First-principles data

With RPBE, we obtain for a Si dangling bond (O_3≡Si•) near the nitrided SiO$_{2}$/Si(001) interface (5.8 Å into the amorphous SiO2 from interface 1, total charge 0, reaction: Si-H → bare Si + H on a nearby anion) (remark: one path at one site in one model; the same calculation in HSE06 missed its lab check) a forward barrier of 3.41 eV, a reverse barrier of 1.05 eV and a reaction energy (final less initial state) of 2.35 eV.
Calculations on a Si dangling bond backed by three C near the nitrided SiO$_{2}$/4H-SiC interface on the polar faces (0.7 Å into the 4H-SiC from interface 1, the Si face, (0001), of 4H-SiC against nitrided SiO2, total charge 0, reaction: Si• + HF → Si-F + H) with HISS (remark: one path at one site in one model; the reactants have a lower arrangement; not checked against measurements) yield a forward barrier of 1.12 eV.
With HISS, we obtain for a Si dangling bond (backed by three O) near the interface of SiO2 on Si0.75Ge0.25(001) strained to Si (3.6 Å into the amorphous SiO2 from interface 2, total charge 0, reaction: Si-H + HF → Si-F + H2) (remark: one path at one site in one model; not checked against measurements) a forward barrier of 1.88 eV.